Simulation summary

## HfZrS4 in #15, sheet, 2-layer slab
HISS+SOC results
calculated energy band gap: 2.32 eV

## TaWMo3N5 in #156, neutral point defect V_Ta, 40 atoms per supercell
HSE06 hybrid DFT results
electronic DOS in a window of about ±0.4 eV centered on the Fermi energy: 0.380 states/eV per atom

## Si3Ge2Sn in Pm
r2SCAN0+SOC results
calculated widest band gap in the vicinity of the Fermi level: 1.330 eV
calculated energy separation between the highest filled and lowest empty states: 1.330 eV

## Pd4Te in #114
MACE-MPA-0 (machine-learned potential) results
G_Hill: 26.66 GPa
E_Hill: 74.77 GPa
c11: 161.9 GPa
c12: 114.2 GPa
c13: 115.4 GPa
c33: 139.3 GPa

## Ti4Ir7Si6 in #229, point defect Nb_Ti, 1-in-8 replacement
DFT (PBEsol) results
energy of substitution: 1.16 eV

## MoCu in #123, point defect Nb_Mo, 1-in-16 replacement
DFT (PBEsol) results
energy of substitution: -0.27 eV

## Sn4GeTe5 in I4
DFT-LDA results
remark: doubtful
direction-averaged hole mass mh (harmonic mean): 0.089 m₀

## CeNi2P2(100) slab in #139, thickness t = 7.8 Å
DFT (PBEsol) results
electron work function: 3.72 eV

## La2NiSn4(010) slab in #38, thickness t = 6.8 Å
r2SCAN meta-GGA results
electron work function: 3.78 eV

## In2Au4SbBi in #139, neutral point defect V_In, pure-element reservoirs, 32-atom supercell
HSE06 hybrid DFT results
remark: doubtful: it includes the strain energy of another functional's geometry
ΔEf: 0.79 eV

## CrAl7 in Fm-3m, neutral Cr-on-Al antisite (next to 12 Al), 32-atom cell
MS1 results
electronic DOS in a window of about ±0.4 eV centered on the Fermi energy: 0.389 states/eV per atom
spin polarization near the Fermi level: 3.36 %
highest spin moment of any atom: 3.289 μ_B

## YInGa2Al2N6 in #5
DFT (PBEsol) results
bulk modulus B0: 165 GPa

## Pd6AuCu2Sn3 in #47, point defect Ga_Cu, 12.5% Ga doping
DFT (PBEsol) results
electronic DOS in a window of about ±0.4 eV centered on the Fermi energy: 0.445 states/eV per atom

## K2PtAs2 in #15, neutral point defect As_i, 30 atoms per supercell
DFT-LDA results
remark: doubtful
total spin moment ms of the cell: 0.332 μ_B
highest spin moment of any atom: 0.047 μ_B

## NbCo4Al5(110) slab in #123, thickness t = 6.0 Å
r2SCAN meta-GGA results
electron work function: 4.68 eV

## W4Ir5Zn(110) slab in #123, thickness t = 7.8 Å
HSE06 hybrid DFT results
electron work function: 4.91 eV